DFT results

Crystal; Space group; System; Theory; Remark; Surface formation energy [J/m2]
Cs3S3Sb; P2_13; (310) face; r²SCAN+rVV10; perhaps lowered by a distortion; 0.31
Ru3Ti5; P4/mmm; (103) face; r2SCAN meta-GGA; -; 2.64
BiIrS; P213; (210) surface; r2SCAN meta-GGA; -; 0.99
Cd2In9Na3; Immm; (100) face; r²SCAN+rVV10; -; 0.62
double perovskite NbO6ScSr2; P2_1/c; (010) face; r²SCAN+rVV10; -; 1.52
O4ThTi; I4_1/a; (110) face; r2SCAN meta-GGA; -; 1.26
Fe3Ir5; Cmmm; (111) face; r2SCAN meta-GGA; -; 2.69
NiGeTeO6; P312; (0001) surface; r²SCAN+U; may be polar; 2.09
MoN2Y; Pnma; (112) face; r2SCAN meta-GGA; -; 1.86
AsBePSn; Cc; (010) face; r²SCAN+rVV10; -; 1.04
CuSi2Ti2; C2/m; (31-1) face; r2SCAN meta-GGA; -; 1.90
PrSn2; Cmmm; (170) face; r2SCAN meta-GGA; perhaps lowered by a distortion; 0.57